r²SCAN+rVV10 on rev-vdW-DF2 geometries run on bare Mo(110) substrate, ordered monolayer of the alkyne C8H6 (R-C≡CH → RCC* + ½ H2, R = phenyl), 2-molecule cell, 4.09 molecules/nm² (remark: this kind of calculation missed its lab check; such changes were mostly too negative) finished: work function difference (coated minus uncoated) = -0.80 eV
r2SCAN run on hexagonal GaN [P6_3mc], threading mixed dislocation (TMD), b = 1/3⟨11-23⟩, line direction [0001], slip plane (1-100), lowest-energy core found, dislocation dipole with 17 Å core separation (remark: the same calculation in HSE06 missed its lab check) finished: energy of the highest occupied state above the bulk valence band maximum, for a bulk band gap of 2.37 eV = 0.50 eV, lowest unoccupied state above the bulk valence band maximum, for a bulk band gap of 2.37 eV = 1.98 eV
LAK with a full core hole on r²SCAN geometries run on amorphous In-Ga oxide (In:Ga = 3:1), O atom (neighbours Ga at 1.92 Å (which has 5 O), Ga at 1.95 Å (5 O), In at 2.11 Å (5 O)), defect-free, quenched sample 1, 1 eV broadening, energy scale calibrated to ZnO's measured peak (remark: such values missed their lab check; a learned potential made the glass) finished: rising-edge energy at 0.25 Mb in the O K-edge absorption spectrum = 531.64 eV, O K-edge XAS centroid (528–548 eV) = 538.91 eV, location of the 1st of 3 maxima in the O K-edge absorption cross-section = 533.5 eV, absorption peak position E_peak at the O K edge (peak 2 of 3) = 537.9 eV, hν at O K-edge XAS peak 3 of 3 = 540.2 eV
RPBE run on an N dangling bond (backed by two Si) near the interface of Si3N4 on Si(001), 4.1 Å into the amorphous Si3N4 from interface 2, total charge 0, reaction: N• + H2 → N-H + H (remark: one path at one site in one model; the start was held apart, and is no minimum; the H2 is bound to the site; the released atom ends up bonded, not free; a doubtful saddle; no saddle lies above both ends; a carrier stays in the bands, so the reacting atoms have another charge; not checked against measurements) finished: E_a,fwd = 0.00 eV
optB88-vdW//rev-vdW-DF2 run on trigonal Al3Ni2 [P-3m1], (01-11)-oriented surface, outer planes as cut: Al/Ni/Al/Ni at depths of 0.0/0.4/0.9/1.4 Å, axes: 4.0 × 4.0 × 4.9 Å (remark: not checked against measurements) finished: surface energy γ = 1.69 J/m²
scalar-relativistic r²SCAN run on isolated neutral S–La diatomic system, lowest electronic state obtained, classical binary collision, repulsive part of the potential only, lanthanum on sulfur at rest, incident energy in the lab frame (remark: not checked against measurements) finished: S_n at 533 eV = 750 eV Å², S_n at 1600 eV = 1350 eV Å², S_n at 5333 eV = 2200 eV Å², S_n at 15998 eV = 3200 eV Å²
rev-vdW-DF2 run on Mo3Si(110) slab with one Sn atom substituted at the Mo site 1.5 Å below its Si-terminated surface, Sn moves off-site on relaxation (remark: this method missed its lab check on pure metals) finished: energy change on replacing one molybdenum atom with tin (source: solid α-tin, sink: solid molybdenum) = 1.15 eV, seg. energy (ref. like site at depth 4.1 Å, negative favors this site) = -1.70 eV
HSE06 on r²SCAN geometries run on amorphous In-Ga-Zn-O (In:Ga:Zn = 5:1:6), O atom (of a hydroxyl; neighbours Zn at 2.03 Å (which has 6 O), In at 2.16 Å (5 O); H at 0.968 Å; 0.97 Å from the defect) at interstitial H (charge -1; as a hydroxyl; nearest metals Zn at 2.5 Å, In at 2.6 Å, In at 2.6 Å, Ga at 2.7 Å and Zn at 2.9 Å) (remark: such values missed their lab check; a learned potential made the glass; it may ionize in a larger cell; metals trap two of the electrons, and in HSE06 such forms are almost never as stable as charge +1) finished: ¹⁷O QCC (C_Q) = -6.71 MHz, asymmetry parameter η of the electric field gradient tensor = 0.44
r²SCAN with semicore states run on amorphous gallium zinc oxide with an atomic Ga:Zn ratio of 2:1, O atom (bonded to 2 Ga and 1 Zn at 1.85 to 1.94 Å), quenched structure 1, no defects (remark: such values missed their lab check; a learned potential made the glass) finished: ¹⁷O QCC (C_Q) = 5.72 MHz
RPBE ΔSCF on r²SCAN+rVV10 geometries run on adsorbate-free W(110), C atom (bonded to 2 H, C and S) of intact adsorbed HexSH, coverage 0.88 × 10¹⁴ cm⁻² (remark: its lab check passed, but had no case like this; at best metastable, as a reacted form is lower) finished: E_B(C 1s) (E_F = 0, calibrated to one experimental line) = 284.99 eV
r²SCAN + Boltzmann transport run on C49 TiSi2(001) with a flat, clean surface, (1×1) surface cell (remark: this method missed its lab check on pure metals) finished: diffusivity of surface scattering, 1 - p (0 if perfectly specular) = 0.230, current-direction-averaged slope of film resistivity versus inverse thickness per surface, thick-film limit = 14.72 μΩ cm nm, thickness-normalised excess resistivity Δρ·d for one surface of a thick film, current in the [100] direction = 16.51 μΩ cm nm, thickness-normalised excess resistivity Δρ·d for one surface of a thick film, current in the [010] direction = 12.90 μΩ cm nm, fraction of drift momentum lost in electron scattering, 1 - p, before relaxation (0 if specular) = 0.214, dρ/d(1/t) per surface in the thick-film limit for specularity parameter p = 0 = 64.03 μΩ cm nm
scalar-relativistic CCSD(T) run on isolated neutral S–Re diatomic system, energies in the center-of-mass system, collision at zero impact parameter, lowest state found (remark: not checked against measurements; lacks spin-orbit coupling, which matters here) finished: distance of closest approach r_0 at E = 1 eV = 1.669 Å, distance of closest approach r_0 at E = 3 eV = 1.611 Å, distance of closest approach r_0 at E = 10 eV = 1.480 Å, distance of closest approach r_0 at E = 30 eV = 1.298 Å, distance of closest approach r_0 at E = 100 eV = 1.049 Å
r²SCAN+rVV10//PBE0-D3(BJ) run on gas-phase reaction SiCl(CH3)3 → Si(CH2)(CH3)2 + HCl (remark: not checked against measurements) finished: heat of reaction, ΔH, at 298 K = 330.4 kJ/mol
r2SCAN run on amorphous indium gallium oxide with an atomic In:Ga ratio of 1:2, 108 O atoms, quenched structure 2, no defects (remark: not checked against measurements; a learned potential made the glass) finished: SD over atoms of the O 1s chemical shift (initial state) = 0.35 eV, lowest O 1s binding energy relative to the mean over O atoms (initial state) = -0.66 eV, highest initial-state O 1s binding energy minus the mean for the same atoms = 0.82 eV
r2SCAN run on c-Si, (B_{Si}–v_{Si}) defect complex, charge -1, C3v symmetry, local vibrational mode: the only one, 2-fold degenerate (remark: the ground state's spin is unsure) finished: harmonic vibrational wavenumber = 693 1/cm, harmonic vibrational frequency (64-site supercell) = 689 1/cm, harmonic LVM frequency for ¹⁰B instead of ¹¹B at the defect B site = 720 1/cm
HSE06-D3(BJ)//r²SCAN+rVV10 run on (101) surface of α-cristobalite SiO2 with a single-silanol density of 4.9 nm⁻², etch step (*O)3SiBr + HF(g) → (*O)2SiBrF + *OH (HF breaking the Si-O back bond), simulation cell of 1.63 nm² (remark: r2SCAN+rVV10 missed its lab check on barriers) finished: E(TS) − E(adsorbed reactants) = 1.64 eV, relative TS energy (separated reactants = 0) = 1.06 eV, reverse barrier height = 0.30 eV, E_a,overall (largest value of later-state energy minus earlier-state energy) = 1.64 eV
ωB97X-D3(BJ) run on gaseous RhH(PF3)4⁻, doublet, anion of: hydridotetrakis(trifluorophosphine)rhodium finished: ZPVE = 1.264 eV
transition-state theory on ωB97M(2)//PBE0-D3(BJ) run on gas-phase reaction VO(OtBu)3 → VO(OH)(OtBu)2 + Me2C=CH2 (remark: not checked against measurements) finished: log10 of the HPL rate constant k∞ in s⁻¹ at 200 °C = -10.6, log10 of the HPL rate constant k∞ in s⁻¹ at 300 °C = -6.2, log10 of the HPL rate constant k∞ in s⁻¹ at 400 °C = -3.2
HSE06 run on interstitial O near the interface of amorphous HfO2 on amorphous In3GaZn2O8, 1.8 Å into the amorphous In3GaZn2O8 from interface 1, bonded to 1 Hf + 1 In + 1 O at charge +2, bonded to 2 Hf + 1 Zn at charge -2 (remark: one site in one model; one charge is only metastable; the glass itself may hold the carrier; its depth differs with its charge; this method missed its lab check) finished: +2/+1 trap level above the valence band edge of amorphous In3GaZn2O8 = -0.46 eV, trap depth below the conduction band of amorphous In3GaZn2O8, +2/+1 transition = 2.73 eV, +2/+1 trap level above the valence band edge of amorphous HfO2 = -0.12 eV, trap depth below the conduction band of amorphous HfO2, +2/+1 transition = 5.67 eV
PBE0-D3(BJ) run on gas-phase reaction Ir(EtCp)(chd) → Ir(CH3)(chd) + cyclo[C(CH2)CHCHCHCH], chd: 1,3-cyclohexadiene (remark: the same calculation in ωB97M-V missed its lab check on main-group barriers; the saddle lies below the separated products) finished: activation enthalpy at 298 K (one step) = 324.1 kJ/mol, S(TS) − S(reactants) at 298 K and 1 bar, single step = -14 J/(mol K)
scalar-relativistic r²SCAN run on isolated neutral B–Nb diatomic system, lowest-energy electronic state found finished: energy gap between the two lowest electronic configurations found at 0.15 Å = 0.56 eV, energy gap between the two lowest electronic configurations found at 0.3 Å = 0.05 eV, energy gap between the two lowest electronic configurations found at 0.35 Å = 0.86 eV, energy gap between the two lowest electronic configurations found at 0.4 Å = 0.87 eV, energy gap between the two lowest electronic configurations found at 0.45 Å = 0.83 eV, energy gap between the two lowest electronic configurations found at 0.5 Å = 0.79 eV
DD-PBE0 run on substitutional F on the O site in amorphous In-Ga-O (In:Ga = 1:5), O site, d(Ga–O) = 1.84, 1.90, 1.98 Å in the defect-free cell (remark: a learned potential made the glass; not checked against measurements; one site in one model) finished: O vacancy filling energy relative to ½F2 (q = 0 empty, q = +1 filled, E_F at the CBM, negative if exothermic) = -3.64 eV, O vacancy filling energy relative to ½F2 (q = +2 empty, q = +1 filled, E_F at the CBM, negative if exothermic) = -4.93 eV
r2SCAN run on Mn at the Σ7 (111) twist grain boundary in fcc Cu, substitutional (Cu replaced), solute loading 0.86 atoms per nm² (remark: the solute changed the boundary's structure) finished: minimum Mn-Cu distance = 2.47 Å, Mn solute Bader net charge = 0.70 e, Δδ_n (normal expansion, relative to clean GB) = 0.01 Å, magnetic moment of the Mn impurity = 3.90 μ_B
LAK on r²SCAN geometries run on amorphous In2O3 (a-In2O3), O atom (bonded to 4 In; 2.33 Å from the defect) at an O vacancy holding two H (charge +2; as one H on metal and a hydroxyl; the missing O was bonded to 4 In; nearest metals In at 2.0 Å, In at 2.3 Å, In at 2.4 Å, In at 3.0 Å and In at 3.7 Å) (remark: such values missed their lab check; a learned potential made the glass) finished: ¹⁷O QCC (C_Q) = 4.52 MHz
ωB97M-V/SMD//B3LYP-D4 run on HF-induced splitting of Sn(OH)3-OSn(OH)3 (SnO2 model cluster) at its Sn–O bond under aqueous conditions, no further explicit waters, etchant at 1 mol/L, a path on which the metal first binds the new group (remark: this method missed its lab check; the change with temperature is unreliable; the metal has fewer neighbors than in many solids, so may react far more easily than its film; the metal may hold too few waters; ωB97M-V's barriers on metals are below measured ones; forms with a further bridge, which can be much lower, were left out) finished: ΔG‡ at 80 °C (maximum rise in G from the reactants or any prior minimum) = 66.8 kJ/mol, log₁₀(k_TST/s⁻¹) per bond (80 °C, [etchant] = 1 M) = 3.0
HSE06 (relaxed in HSE06) run on substitutional N on the O site in amorphous In-Zn-O (In:Zn = 2:1) (remark: a learned potential made the glass; not checked against measurements, and a related check on crystals missed) finished: standard deviation over sites of the effective correlation energy U = 0.57 eV
ωB97X-D3(BJ) run on gaseous WF5(OEt), name: ethoxopentafluorotungsten finished: min. W-F distance (centre to ligand) = 1.847 Å, longest W–F distance from the central atom to a ligand = 1.862 Å, internuclear separation R(W–O) = 1.807 Å, smallest F–W–F bond angle = 86 degrees, θ_max(F–W–F) = 178 degrees, minimum F-W-O angle = 87 degrees
r²SCAN+rVV10 run on bare TiN(100), reaction C2H3O2* → C2H3O* + O* at a full inhibitor layer of acetic acid (bound by AcOH → C2H3O2* + ½ H2; 5.6 per nm²), 1.78 nm² cell (remark: this method missed its lab check on layers' densities and losses; the products may lie far above their lowest places) finished: reaction energy to the adsorbed products = 1.97 eV
DD-r²SCAN run on monoclinic HfO2 [P21/c], Pd on Hf's site, net spin 1 μB at charge -1 and 0 μB at charge -2, in a metastable form at charge -2 (remark: a lower electronic state was found; such values missed their lab check) finished: relaxation energy in charge state -1, from the equilibrium geometry of charge state -2 = 1.10 eV, Huang–Rhys factor on the q = -1 potential energy surface, starting from the q = -2 structure = 26, accepting-mode phonon energy ħΩ for charge state -1, along the -1/-2 configuration coordinate = 36 meV, relaxation energy in charge state -2, from the equilibrium geometry of charge state -1 = 1.12 eV, Huang–Rhys factor on the q = -2 potential energy surface, starting from the q = -1 structure = 29, accepting-mode phonon energy ħΩ for charge state -2, along the -1/-2 configuration coordinate = 33 meV
collision theory for hard spheres 5 Å across run on gas-phase abstraction from TiI4 by SiCl3 to form TiI3 and SiCl3I (remark: not checked against measurements; no saddle was found, and the real rate may be far lower) finished: common logarithm of an upper bound on the second-order rate coefficient in cm³ molecule⁻¹ s⁻¹ at 100 °C in the infinite-pressure limit = -9.7, common logarithm of an upper bound on the second-order rate coefficient in cm³ molecule⁻¹ s⁻¹ at 200 °C in the infinite-pressure limit = -9.6, common logarithm of an upper bound on the second-order rate coefficient in cm³ molecule⁻¹ s⁻¹ at 300 °C in the infinite-pressure limit = -9.6, common logarithm of an upper bound on the second-order rate coefficient in cm³ molecule⁻¹ s⁻¹ at 400 °C in the infinite-pressure limit = -9.5
PBE0-D3(BJ)/SMD//B3LYP-D4 run on aqueous-phase reaction of HF with Si(SiH3)2(OH)-SiH3 (Si cluster model) that breaks the Si-Si bond, 2 additional explicit water molecules, 1 M etchant, associative mechanism (remark: this method missed its lab check) finished: Gibbs free energy of the reactant complex relative to the separated reactants at 25 °C = 17.0 kJ/mol, Gibbs free energy of the first transition state (Si-F bond formation and 2 H transfers) relative to the separated reactants at 25 °C = 70.5 kJ/mol, Gibbs free energy of the intermediate (adduct) relative to the separated reactants at 25 °C = 68.2 kJ/mol, ΔG(TS2) vs. separated reactants (Si–Si cleavage, 2 H transfers, 25 °C) = 109.2 kJ/mol, Gibbs energy ΔG of the post-reactive complex relative to the reactants at infinite separation (25 °C) = -61.7 kJ/mol
CCSD(T)//ωB97X-D3(BJ) run on gas-phase ion-pair formation e⁻ + GeMeCl → GeMe⁺ + Cl⁻ + e⁻ (remark: not checked against measurements) finished: E_th (thermochemical, 0 K) = 7.61 eV